{"formula": "ordered AlP0.4Sb0.6", "sg": "#44", "case": "(100)-oriented surface, 6.2 Å thin film", "xc": "HSE", "E_vac − E_CBM [eV]": 4.8}
{"formula": "ordered In0.8Al0.2As", "sg": "#82", "case": "(100)-oriented surface, 9.5 Å thin film", "xc": "r²SCAN", "E_vac − E_CBM [eV]": 3.8}
{"formula": "Ba2HfS2Se2", "sg": "I4/mmm", "case": "(001) surface, 16.2 Å film", "xc": "r²SCAN", "E_vac − E_CBM [eV]": 3.8}
{"formula": "CaCo4Sn6", "case": "(001) film, about 9 Å thick (on the ordered crystal's own axes), with Ge for the outermost Sn", "xc": "r²SCAN", "E_vac − E_CBM [eV]": 4.8}
{"formula": "KHI2", "sg": "#140", "case": "(100)-oriented surface, 3.9 Å thin film", "xc": "r²SCAN", "E_vac − E_CBM [eV]": 1.9}
{"formula": "Cd2SnO4", "sg": "#12", "case": "(110)-oriented surface, 12.5 Å thin film", "xc": "HISS+SOC", "E_vac − E_CBM [eV]": 4.7}
{"formula": "InBiTe2", "sg": "R-3m", "case": "(11-20) surface, 4.5 Å film", "xc": "r²SCAN", "E_vac − E_CBM [eV]": 3.8}
{"formula": "InGaAl3Sb5", "sg": "#8", "case": "(010)-oriented surface, 8.8 Å thin film", "xc": "r²SCAN", "E_vac − E_CBM [eV]": 4.0}
{"formula": "Sr2CaI6", "sg": "#12", "case": "isolated sheet, 1L nanosheet", "xc": "HISS", "E_vac − E_CBM [eV]": 2.3}
{"formula": "MgCdS2", "case": "(010) film, about 13 Å thick", "xc": "PBEsol+D3(BJ)", "E_vac − E_CBM [eV]": 4.2}
{"formula": "Cd2HgTe3", "sg": "#31", "case": "(100)-oriented surface, 4.6 Å thin film", "xc": "HISS", "E_vac − E_CBM [eV]": 3.3}
{"formula": "CoC4N2H4Cl2", "case": "neutral N-on-C antisite in a sheet, 26-atom supercell", "xc": "r2SCAN+rVV10", "remark": "doubtful", "E_vac − E_CBM [eV]": 4.0}
{"formula": "MgZrN2", "sg": "I41/amd", "case": "(101) surface, 16.0 Å film", "xc": "TM", "E_vac − E_CBM [eV]": 3.1}
{"formula": "K5AuP2", "sg": "#166", "case": "(11-20)-oriented surface, 13.9 Å thin film", "xc": "mBEEF", "E_vac − E_CBM [eV]": 2.2}
{"formula": "Mg2Cd3S4Te", "sg": "R3m", "case": "(11-20) surface, 4.2 Å film", "xc": "HISS", "E_vac − E_CBM [eV]": 3.2}
{"formula": "ordered K0.5Li0.5Br", "sg": "#63", "case": "(010)-oriented surface, 7.2 Å thin film", "xc": "HSE", "E_vac − E_CBM [eV]": 2.3}
{"formula": "CdHgZn3Se5", "sg": "#44", "case": "(100)-oriented surface, 6.2 Å thin film", "xc": "LDA", "E_vac − E_CBM [eV]": 4.2}
{"formula": "InGaAl3As5", "sg": "#8", "case": "(010)-oriented surface, 6.1 Å thin film", "xc": "r²SCAN", "E_vac − E_CBM [eV]": 4.8}
{"formula": "CdAs2", "sg": "P41212", "case": "(001) surface, 5.1 Å film", "xc": "LDA", "E_vac − E_CBM [eV]": 3.8}
{"formula": "Rb2LiAlF6", "sg": "P-3m1", "case": "(11-20) surface, 11.7 Å film", "xc": "r²SCAN", "E_vac − E_CBM [eV]": 1.0}
{"formula": "Mg2Cd2Se3Te", "sg": "#160", "case": "(11-20)-oriented surface, 6.5 Å thin film", "xc": "GGA-PBEsol", "E_vac − E_CBM [eV]": 3.7}
{"formula": "Sn3O4", "sg": "#55", "case": "(100)-oriented surface, 7.3 Å thin film", "xc": "vdW-DF-C09", "E_vac − E_CBM [eV]": 4.3}
{"formula": "double perovskite La2NiTiO6", "case": "(010)-oriented surface, 11.1 Å thin film", "xc": "HSE", "E_vac − E_CBM [eV]": 2.4}
{"formula": "InGa2AlP4", "sg": "#156", "case": "(11-20)-oriented surface, 9.8 Å thin film", "xc": "HISS", "E_vac − E_CBM [eV]": 3.7}
{"formula": "ScInGa2N4", "sg": "#12", "case": "(010)-oriented surface, 6.3 Å thin film", "xc": "GGA-PBEsol", "E_vac − E_CBM [eV]": 4.1}
{"formula": "LiZnCl3", "sg": "#12", "case": "isolated sheet, 1L nanosheet", "xc": "HSE06+D3", "E_vac − E_CBM [eV]": 2.6}
{"formula": "GaAlAsSb", "sg": "#25", "case": "(100)-oriented surface, 14.6 Å thin film", "xc": "r²SCAN", "E_vac − E_CBM [eV]": 4.1}
{"formula": "RbAlO2", "sg": "#122", "case": "(110)-oriented surface, 15.8 Å thin film", "xc": "HSE", "E_vac − E_CBM [eV]": 1.2}
{"formula": "V2CdBr6", "sg": "C2/m", "case": "sheet, 1 layer", "xc": "r2SCAN+D3(BJ)", "remark": "not the ground state", "E_vac − E_CBM [eV]": 3.2}
{"formula": "PbAl2ZrO6", "sg": "#164", "case": "(10-10)-oriented surface, 11.9 Å thin film", "xc": "r²SCAN", "E_vac − E_CBM [eV]": 2.9}
{"formula": "SrMn2F6", "sg": "#12", "case": "(010)-oriented surface, 4.1 Å thin film", "xc": "HSEsol", "remark": "not the ground state", "E_vac − E_CBM [eV]": 2.1}
{"formula": "MgAgCl3", "sg": "#148", "case": "(11-20)-oriented surface, 13.0 Å thin film", "xc": "r²SCAN", "E_vac − E_CBM [eV]": 3.8}